Simulation summary

At the r2SCAN meta-GGA level, PdCu12Au3 [P4/mmm] shows an interband ε2 at 0.5 eV of 181, an interband ε2 at 0.75 eV of 62, an interband ε2 at 1 eV of 26, an interband ε2 at 1.25 eV of 12, an interband ε2 at 1.5 eV of 8.8 and an interband ε2 at 2 eV of 10.
At the r²SCAN+rVV10 level, Tl3ErSc2Se6 [C2/m] shows an electron effective mass of 1.10 m₀.
At the r2SCAN meta-GGA level, Y2Ni3IrSi4 [P-4m2] shows a mean Bader effective charge QB of Y of 1.74 e, a mean Bader effective charge QB of Ni of -0.81 e, a mean Bader effective charge QB of Ir of -1.95 e and a mean Bader effective charge QB of Si of 0.22 e.
According to HSE06 hybrid DFT, CuBeAsO4 [I-4] has a calculated band gap of 2.24 eV.
According to r2SCAN meta-GGA, Rh5Cu [P4/mmm] has a dip position in the reflection spectrum of 400 nm and a reflectance at the local minimum of the reflection spectrum of 73 %.
At the r2SCAN meta-GGA level, VW14Mo [Cmmm] (remark: metallic, and in good metals electrons carry most of the heat) shows a bulk-to-shear modulus ratio of 2.03, a P-wave velocity VP of 5.35 km s⁻¹, a transverse sound velocity of 2.92 km s⁻¹, an average sound velocity of 3.25 km s⁻¹, a Debye temperature of 387 K and a minimal lattice thermal conductivity (k_min) of 0.99 W/(m K).
At the r2SCAN meta-GGA level, Y6SiAs2Se3 [C2/m] shows an enthalpy of formation of -1.85 eV/atom.
At the HSE06 hybrid DFT level, SrGdCuTeSe2 [Cmcm] shows a calculated Eg^dir of 1.67 eV and a calculated band gap including spin-orbit coupling of 1.48 eV.